Calculated properties

Q: What does DFT (r2SCAN) give for TbTc2Si2 (I4/mmm) (remark: 4f moments left out; the magnetic order is undecided)?
A: The maximum local magnetic moment is 0.21 μB, the magnetization is 0.07 T, the absolute DOS spin polarization at EF is 20 % and the E(lowest non-FM order) − E(FM) is 1 meV per magnetic atom.

Q: What does r2SCAN+U give for Na3FeO4 (C2/m) (remark: the magnetic order is undecided)?
A: The maximum local magnetic moment is 2.84 μB, the magnetization is 0.45 T, the absolute DOS spin polarization at EF is 40 % and the E(lowest non-FM order) − E(FM) is -0.3 meV per magnetic atom.

Task: estimate the DFT (r2SCAN) result for Heusler GaVCo2.
Answer: maximum local magnetic moment 1.12 μB, magnetization 0.50 T, absolute DOS spin polarization at EF 100 % and E(lowest non-FM order) − E(FM) 102 meV per magnetic atom
When it is measured, the saturation moment per atom is 0.487 μB (at 4.2 or 5 K).

Task: estimate the DFT (r2SCAN) result for V3Ge4Si2 (C222, orthorhombic) (remark: the magnetic order is undecided).
Answer: maximum local magnetic moment 0.34 μB, magnetization 0.09 T, absolute DOS spin polarization at EF 28 % and E(lowest non-FM order) − E(FM) 4 meV per magnetic atom